First-principles data

Calculations on Fe at a substitutional site in Si (charge -1, spin 5/2, about Td symmetry, nucleus: Fe with 4 Si at 2.39 Å, part of the defect and with the most spin) with HSE06 hybrid DFT yield an atomic spin population (Voronoi partitioning) of 3.848 electrons, a s-projected spin magnetization within the atom's PAW sphere of 0.028 electrons, a p contribution to the site's PAW-sphere spin magnetisation of 0.138 electrons and an atomic d spin population ρd (PAW sphere) of 3.355 electrons. Calculations on the 1/2⟨110⟩ edge dislocation in Ir (Fm-3m) (Burgers vector 1/2⟨110⟩, line along ⟨112⟩, glide plane (111), dipole array with cores 24 Å apart) with DFT (PBEsol) (remark: not checked against measurements; includes a splitting whose width the cell sets) yield an E_core (rc = b) of 0.313 eV/Å. Calculations on the reaction HfCp(NMe2)3 → C11H22HfN3* + H* (by C-H scission; HfCp(NMe2)3 = (cyclopentadienyl)tris(dimethylamido)hafnium) at a full inhibitor layer of trichloro(propyl)silane (bound by Si(nPr)Cl3 → SiC3H7* + 3 Cl*; 1.3 per nm²), less one molecule per cell, on clean tungsten (110) surface (1.48 nm² cell, gas at 10 Pa) with transition-state theory on r2SCAN+rVV10 (remark: not checked against measurements; an unconfirmed saddle; the inhibitors move aside, over an unknown barrier; with estimated vibrations) yield a log₁₀ of the net reaction rate per surface site (s⁻¹) at 150 °C, side reactions ignored of 4.1, a log₁₀ of the net reaction rate per surface site (s⁻¹) at 250 °C, side reactions ignored of 4.1 and a log₁₀ of the net reaction rate per surface site (s⁻¹) at 350 °C, side reactions ignored of 4.0. With r2SCAN meta-GGA, we obtain for an O atom (bonded to 2 In and 1 Ga; 3.74 Å from the defect) at an O vacancy holding one H (charge +1; as H on metal; the missing O was bonded to 1 In and 3 Zn; nearest metals Zn at 1.9 Å, Zn at 2.3 Å, In at 2.6 Å, Zn at 2.9 Å and Ga at 3.2 Å) in InGaZnO4 (amorphous, quench rate = 270 K/ps) (remark: not checked against measurements; a learned potential made the glass; includes a lasting rearrangement of the glass; without the cell's charged background, about 0.2 eV higher per unit of positive charge; with the core hole its sign may differ) an initial-state oxygen 1s core-electron binding energy minus its mean value in the film without defects of -0.58 eV and an initial-state O 1s core-level binding energy shift relative to the same atom in the defect-free structure of -0.44 eV. With CCSD(T)//ωB97X-D3(BJ), we obtain for the gas-phase dissociative electron attachment e⁻ + SnMeCl → SnMe + Cl⁻ (remark: not checked against measurements) a thermochemical reaction threshold ΔE(0 K) of 0.44 eV. With RPBE//rev-vdW-DF2, we obtain for splitting of chemisorbed (CH3)3CNH2 into adsorbed (CH3)3CNH and a hydrogen adatom on Si-terminated WSi2(112) with the tetragonal structure a forward barrier Ea,fwd, referenced to the adsorbed reactant of 1.06 eV and an Ea,app (from the gas-phase reactant) of 0.49 eV. Calculations on the (2 2 -1) surface of NiAl (Pm-3m) (unreconstructed, vicinal to (110), lowest-energy edge termination in PBEsol at midway chemical potentials, whose least coordinated atom is Al with 7 neighbours, with 0.5 more Al atoms per period than the crystal and its terraces would have) with LDA on rescaled PBEsol geometries (remark: not checked against measurements) yield a surface formation energy (chemical potentials midway between the pure elements' limits) of 2.10 J m⁻². With rev-vdW-DF2//r2SCAN+rVV10, we obtain for SiH2I2 precursor or reactant on an unpassivated monoclinic ZrO2(-111) surface (coverage 0.75 per nm², intact) (remark: not checked against measurements; partly dissociated, with a bond stretched by over 18%; at best metastable, as a reacted form is lower in r2SCAN+rVV10) an E_ads (negative for stable adsorption) of -1.57 eV. Calculations on F on O's site in amorphous In-Ga-Zn oxide (In:Ga:Zn = 2:2:1) (at an O site originally bonded to In at 2.05 Å, In at 2.13 Å, In at 2.16 Å, Fermi level at the conduction band minimum, against ½F2 and ½O2) with r2SCAN meta-GGA (remark: a learned potential made the glass; not checked against measurements; one site in one model) yield an energy required to form the defect in charge state +1 of -1.06 eV and an energy required to form the defect in charge state -1 of -0.08 eV. With HSE06 hybrid DFT, we obtain for C on N's site next to a vacancy of N in Si2N2O (Cmc21) (charge +3, spin 1/2, about C1 symmetry, nucleus: O with 2 Si at 1.61 to 1.64 Å, 2.76 Å from the atom with the most spin) a ¹⁷O isotropic hyperfine coupling constant of -17.5 MHz, a uniaxial hyperfine constant b of the oxygen-17 nucleus (A∥ = a + 2b) of -3.49 MHz, an eQV_zz/h at the ¹⁷O nucleus of -5.30 MHz, an asymmetry parameter η of 0.17, an atomic spin population (Voronoi partitioning) of 0.022 electrons and a s-projected spin magnetization within the atom's PAW sphere of 0.002 electrons. Calculations on the reaction CH2C(C)C(C)CH* → CH2CC* + CHCC* on Ru(10-11) with harmonic transition-state theory on RPBE//rev-vdW-DF2 yield a lg(k_fwd/s⁻¹) at 200 °C of 5.0, a lg(k_fwd/s⁻¹) at 300 °C of 6.5, a lg(k_fwd/s⁻¹) at 400 °C of 7.6 and a log10 of the reverse rate coefficient in s⁻¹ per surface site at 300 °C, for unit coverages of the reacting species of 2.9. With BEEF-vdW on rescaled rev-vdW-DF2 geometries, we obtain for O in place of one Al atom 2.1 Å below the Al/Co-terminated CoAl(110) surface (O relaxes off the site) (remark: the same calculation in rev-vdW-DF2 missed its lab check on pure metals) an O-for-Al substitutional energy with μ(O) = E(H2O, gas) − E(H2, gas) and μ(Al) = E(solid Al) per atom of 3.91 eV and a segregation energy E_seg with respect to the same type of site at a depth of 4.1 Å (negative if this site is favoured) of -0.68 eV. With r2SCAN + Boltzmann transport, we obtain for MoIr3 (P63/mmc) (remark: this method missed its lab check) a phonon-limited electrical resistivity along a at 673 K of 35.6 μΩ·cm, a phonon-limited electrical resistivity along c at 673 K of 34.0 μΩ·cm and a ρph,avg at 673 K (average over directions) of 35.1 μΩ·cm. Calculations on gaseous PClBr2 (name: dibromochlorophosphine) with binary-encounter-Bethe (BEB) theory on Hartree-Fock orbitals with an ωB97M-V threshold (remark: not checked against measurements) yield a maximum total ionisation cross section by electron impact of 13.7 Å² and an electron impact energy at maximum σ_ion of 64 eV. Calculations on La1 Li1 Sn2 (Cmcm, no. 63) (r2SCAN structure, axes c < a < b) with r2SCAN + Boltzmann transport with a constant mean free path (remark: this method missed its lab check; so anisotropic that a polycrystal's value can lie far from the mean) yield an apparent carrier concentration from the magnitude of the mean Hall coefficient at 295 K of 0.395 ×10²² cm⁻³ and a Hall mobility μH at 295 K per nanometer of mean free path of 4.93 cm²/Vs. Calculations on Ba1 Pd1 Sb2 (Cmcm, no. 63) (r2SCAN structure, axes a < c < b) with r2SCAN meta-GGA (remark: without dispersion, so weakly bound layers or chains may lie too far apart) yield a G/A (ballistic) across (111) of 0.313 ×10¹⁵ S/m².